Calculations on a (0 0 1)-oriented surface of rutile titania in #136 (14.6 Å film) with r2SCAN yield a surface formation energy of 1.44 J m-2. In the lab, TiO2 (rutile, P42/mnm) shows a mean surface energy of 2.2 J/m² (calorimetry).

With optB88-vdW, we obtain for a selenium substitutional on chlorine in CdCl2-type nickel(II) chloride (under -2% of biaxial strain in the (0001) plane, 7.14% Se) a theoretical max. energy gap near EF of 0.439 eV and a theoretical energy of the lowest unoccupied state relative to the highest occupied state of 0.000 eV. As measured, undoped NiCl2 (R-3m) has a band gap of 4.7 eV.

With PBE, we obtain for a slab model of the (0001) surface of silicon dioxide (about 7 Å thick, with Se for the outermost O) a CBM depth below vacuum of 4.02 eV.

Calculations on Pb3S2Se in #44 with AM05 yield a theoretical bandgap of 0.46 eV.

Calculations on Ti2PtNiSi2 (titanium platinum nickel silicide) in #26 with PET-OMat-S+D3(BJ) (machine-learned potential) yield a cell volume per atom of 13.6 Å3/atom.

With PBEsol, we obtain for a (1 1 0)-oriented surface of fluorite-type cobalt disilicide in #225 (9.4 Å film) a surface formation energy of 1.99 J m-2.

Calculations on the (010) surface of PtPdSi2 in P21/m (7.1 Å film) with LDA yield a surface formation energy of 1.79 J m-2.

Calculations on a neutral phosphorus monovacancy in CuPt-ordered Ga2PAs (28-atom cell) with PBEsol (remark: doubtful: the moment doesn't fit the electron count, so bands are partly filled on this k-mesh) yield a theoretical max. energy gap near EF of 0.568 eV and a theoretical energy of the lowest unoccupied state relative to the highest occupied state of 0.000 eV. Experimentally, undoped GaP0.5As0.5 (alloy, F-43m) has a band gap of 2.05 eV.

With PBEsol, we obtain for a (0 0 1)-oriented surface of wolframite-type scandium tantalate in #13 (5.1 Å film) a surface formation energy of 1.41 J m-2.

With PBEsol, we obtain for a slab model of the (11-20) surface of MgZnSe2 (magnesium zinc selenide) (about 8 Å thick, with O for the outermost Se) a mean nearest-neighbor separation of 2.171 Å, a thickness excluding van der Waals radii of 6.168 Å and a substituent–host nearest-neighbor distance in the film of 1.883 Å.

Calculations on the (110) surface of Heusler Co2MnSi in Fm-3m (5.9 Å film) with PBEsol yield a magnetic moment of 1.06 μB per atom.

With LDA, we obtain for a neutral S vacancy (site 2 of 3) in TiSnS3Se in P3m1 (under +1.6% of biaxial strain in the (0001) plane, 24-atom cell, from the pure elements) (remark: doubtful: it includes the strain energy of another functional's geometry) a formation enthalpy of 2.75 eV.

With PBE+D3, we obtain for In3Ga3Al4Sb10 (indium gallium aluminum antimonide) in #6 (remark: doubtful: the gap is so narrow that the bands may be inverted) a hole eff. mass (directional harmonic avg.) of 0.083 mₑ.

Calculations on a neutral Si vacancy (site 4 of 5) in Ge3Si5 in Cm (32-atom cell, Ge-rich) with r2SCAN (remark: doubtful: it includes the strain energy of another functional's geometry) yield a formation enthalpy of 3.65 eV.

Calculations on neutral antisite scandium on the rhodium sublattice in cubic perovskite ScRh3B (40-atom cell) with LDA yield a DOS near EF (about ±0.4 eV) of 0.412 states/eV per atom.

With PET-OMat-S (machine-learned potential), we obtain for a (0 0 1)-oriented surface of intermetallic Ni3Ga2Sn2 in #12 (4.9 Å film) a surface formation energy of 0.73 J m-2.